DFT results

Crystal  Symmetry  Functional  Result
ZrTaS4  C2/m  r2SCAN+rVV10  Zr 4d PDOS per atom integrated over occupied states 2.7; Ta 5d PDOS per atom integrated over occupied states 3.7; S 3p PDOS per atom integrated over occupied states 4.5; occupied S 3p band centre relative to EF -3.83 eV
SnNiMg4  #71  r²SCAN  Ni 3d PDOS per atom integrated over occupied states 9.1; occupied Ni 3d band centre relative to EF -1.89 eV; Sn 5s PDOS per atom integrated over occupied states 1.8; occupied Sn 5s band centre relative to EF -7.60 eV; Sn 5p PDOS per atom integrated over occupied states 4.3; occupied Sn 5p band centre relative to EF -2.69 eV
IrBa  #194  r²SCAN  Ba 5p PDOS per atom integrated over occupied states 6.0; occupied Ba 5p band centre relative to EF -13.51 eV; Ir 5d PDOS per atom integrated over occupied states 8.3; occupied Ir 5d band centre relative to EF -2.26 eV
CdZrWO6  P42nm  r²SCAN  O 2p PDOS per atom integrated over occupied states 4.9; occupied O 2p band center relative to the valence band maximum -2.57 eV
SnGeS2  #25  r²SCAN  S 3p PDOS per atom integrated over occupied states 4.5; occupied S 3p band centre relative to EF -4.10 eV
AlCa6N5  #193  r²SCAN  Al 3p PDOS per atom integrated over occupied states 1.1; occupied Al 3p band center relative to the valence band maximum -2.34 eV; N 2p PDOS per atom integrated over occupied states 4.8; occupied N 2p band center relative to the valence band maximum -1.04 eV
Ga16Fe3Y4  #123  r²SCAN  Ga 4p PDOS per atom integrated over occupied states 2.1; occupied Ga 4p band centre relative to EF -3.49 eV
CeLiCsTe3  #11  r2SCAN+rVV10  Cs 5p PDOS per atom integrated over occupied states 6.0; occupied Cs 5p band center relative to the valence band maximum -8.01 eV; Ce 5d PDOS per atom integrated over occupied states 2.2; Ce 4f PDOS per atom integrated over occupied states 1.0; occupied Ce 4f band center relative to the valence band maximum -0.50 eV; Te 5s PDOS per atom integrated over occupied states 1.7
TaTi3Te8  #166  r2SCAN+rVV10  Te 5p PDOS per atom integrated over occupied states 4.3; occupied Te 5p band centre relative to EF -2.94 eV
ScMnTlBr6  #163  r2SCAN+U+rVV10  Tl 6s PDOS per atom integrated over occupied states 2.0; occupied Tl 6s band center relative to the valence band maximum -3.47 eV; Tl 6p PDOS per atom integrated over occupied states 0.8; Mn 3d PDOS per atom integrated over occupied states 5.2; occupied Mn 3d band center relative to the valence band maximum -3.29 eV; Sc 3d PDOS per atom integrated over occupied states 1.5
Ag2BaRbTe4  #107  r2SCAN+rVV10  Te 5s PDOS per atom integrated over occupied states 1.9; occupied Te 5s band centre relative to EF -10.90 eV; Te 5p PDOS per atom integrated over occupied states 4.7; occupied Te 5p band centre relative to EF -2.39 eV
RbPb2IO6  P21/c  r²SCAN  Rb 4p PDOS per atom integrated over occupied states 5.9; occupied Rb 4p band center relative to the valence band maximum -9.55 eV; Pb 6s PDOS per atom integrated over occupied states 1.8; occupied Pb 6s band center relative to the valence band maximum -5.59 eV; Pb 6p PDOS per atom integrated over occupied states 1.0; occupied Pb 6p band center relative to the valence band maximum -3.02 eV
TcK2I4Br2  #12  r2SCAN+rVV10  K 3p PDOS per atom integrated over occupied states 6.0; occupied K 3p band center relative to the valence band maximum -13.13 eV; Tc 4d PDOS per atom integrated over occupied states 5.5; occupied Tc 4d band center relative to the valence band maximum -2.96 eV; I 5p PDOS per atom integrated over occupied states 5.4; occupied I 5p band center relative to the valence band maximum -1.69 eV
AlInZn  #6  r²SCAN  Al 3p PDOS per atom integrated over occupied states 2.6; occupied Al 3p band centre relative to EF -3.90 eV
CrInMgO4  #91  r2SCAN+U  O 2p PDOS per atom integrated over occupied states 5.1; occupied O 2p band center relative to the valence band maximum -2.89 eV
WNbS4  #6  r2SCAN+rVV10  Nb 4d PDOS per atom integrated over occupied states 4.1; W 5d PDOS per atom integrated over occupied states 4.8; S 3p PDOS per atom integrated over occupied states 4.3; occupied S 3p band centre relative to EF -3.25 eV
PrSiAs3  #33  r²SCAN  Pr 5d PDOS per atom integrated over occupied states 2.0; occupied Pr 5d band centre relative to EF -2.56 eV; Si 3p PDOS per atom integrated over occupied states 2.4; As 4s PDOS per atom integrated over occupied states 1.6; occupied As 4s band centre relative to EF -10.74 eV; As 4p PDOS per atom integrated over occupied states 3.6
GaIrMnV  #119  r²SCAN  Ga 4s PDOS per atom integrated over occupied states 1.2; occupied Ga 4s band centre relative to EF -7.78 eV; Ga 4p PDOS per atom integrated over occupied states 2.7; occupied Ga 4p band centre relative to EF -3.90 eV
In3Y5  #193  r²SCAN  Y 4d PDOS per atom integrated over occupied states 1.9; occupied Y 4d band centre relative to EF -1.14 eV; In 5s PDOS per atom integrated over occupied states 1.2; occupied In 5s band centre relative to EF -5.34 eV; In 5p PDOS per atom integrated over occupied states 2.6; occupied In 5p band centre relative to EF -1.25 eV
Pt3In2Ga2  C2/m  r²SCAN  Ga 4s PDOS per atom integrated over occupied states 1.1; occupied Ga 4s band centre relative to EF -6.97 eV; Ga 4p PDOS per atom integrated over occupied states 2.0; occupied Ga 4p band centre relative to EF -4.49 eV
SnCuK2Cl5  #36  r2SCAN+rVV10  K 3p PDOS per atom integrated over occupied states 6.0; occupied K 3p band center relative to the valence band maximum -13.65 eV; Cu 3d PDOS per atom integrated over occupied states 9.8; occupied Cu 3d band center relative to the valence band maximum -0.96 eV; Sn 5s PDOS per atom integrated over occupied states 1.9; occupied Sn 5s band center relative to the valence band maximum -5.82 eV
CsGaGeO4  P63  r²SCAN  Ge 4s PDOS per atom integrated over occupied states 0.5; occupied Ge 4s band center relative to the valence band maximum -6.85 eV; Ge 4p PDOS per atom integrated over occupied states 1.0; occupied Ge 4p band center relative to the valence band maximum -3.54 eV; O 2p PDOS per atom integrated over occupied states 5.1; occupied O 2p band center relative to the valence band maximum -1.67 eV
SnH5C2PO3  #9  r2SCAN+rVV10  Sn 5s PDOS per atom integrated over occupied states 1.7; occupied Sn 5s band center relative to the valence band maximum -3.15 eV; Sn 5p PDOS per atom integrated over occupied states 1.1; occupied Sn 5p band center relative to the valence band maximum -2.95 eV; H 1s PDOS per atom integrated over occupied states 0.7; occupied H 1s band center relative to the valence band maximum -5.03 eV
Al5Rh6Si  #71  r²SCAN  Rh 4d PDOS per atom integrated over occupied states 8.5; occupied Rh 4d band centre relative to EF -3.61 eV; Al 3p PDOS per atom integrated over occupied states 2.0; occupied Al 3p band centre relative to EF -4.94 eV; Si 3p PDOS per atom integrated over occupied states 2.6; occupied Si 3p band centre relative to EF -5.45 eV